Calculated properties

Calculations on C18H14Cl4N2O6 in P-1 with r2SCAN+rVV10 shifted to the HSE06 gap yield a refractive index at long wavelengths of 1.81, an electronic permittivity of 3.28, a refractive index at 589 nm of 1.87, a birefringence at long wavelengths of 0.377, a birefringence at 589 nm of 0.436 and a Abbe number of 18.
With r2SCAN, we obtain for Gd3Cu2Ge4 in C2/m an electrons per atom (filled shells, Ge 4s) of 1.3, a band centre from the Fermi level (filled shells, Ge 4s) of -9.10 eV, an electrons per atom (filled shells, Ge 4p) of 3.1 and a band centre from the Fermi level (filled shells, Ge 4p) of -3.03 eV.
Calculations on Li2GdTmF8 in I-4 with HSE06 (remark: 4f levels left out) yield a calculated least direct gap of 10.14 eV.
With r2SCAN+U, we obtain for Mn3O4F2 in P1 an electron effective mass of 2.50 m_e.
Calculations on Sr2ZnIn8 in P4/mmm with r2SCAN yield a plasma frequency of 5.30 eV, a rms Fermi velocity of 8.38 ×10⁵ m/s, a resistivity times mean free path of 15.7 ×10⁻¹⁶ Ω m², a lowest plasma frequency of 4.74 eV, a highest plasma frequency of 5.56 eV and a resistivity times mean free path along best axis of 15.1 ×10⁻¹⁶ Ω m².
Calculations on C6H8N2NiO4S in Cmcm with r2SCAN+rVV10 yield a field gradient Vzz (N) of -5.51 ×10²¹ V/m², a field gradient's asymmetry (N) of 0.44, a quadrupole coupling size (N) of 2.72 MHz, a highest NQR line (N) of 2.34 MHz, a field gradient Vzz (Ni) of 1.62 ×10²¹ V/m² and a field gradient's asymmetry (Ni) of 0.57.
With r2SCAN, we obtain for YAuAl in P-6m2 a states at Fermi level with spin-orbit coupling of 0.33 per eV per atom.
With r2SCAN, we obtain for HfRhCuGa in F-43m a volume of 15.1 Å³/atom.
Calculations on CaZrNi10 in Pmmm with r2SCAN yield a states at the Fermi level of 0.75 per eV per atom.
Calculations on CsSbCl4 in C2/m with r2SCAN+rVV10 yield a mean Bader basin volume (Cs) of 36.8 Å³, a mean Bader basin volume (Sb) of 20.7 Å³ and a mean Bader basin volume (Cl) of 31.0 Å³.
Calculations on CaYb(CN2)Br2 in Cm with r2SCAN shifted to the HSE06 gap + spin-orbit coupling yield a calculated onset above band gap of 0.04 eV, an onset of direct absorption at 10 per μm of 2.76 eV, a direct absorption at 589 nm of 0.00 per μm and an efficiency of an ideal solar cell 0.5 μm thick by direct absorption of 9.2 %.
Calculations on ZnAl2 in I4/mmm with r2SCAN yield a states at the Fermi level per eV per atom of its element (Zn 3d) of 0.014 and a states at the Fermi level per eV per atom of its element (Al 3p) of 0.29.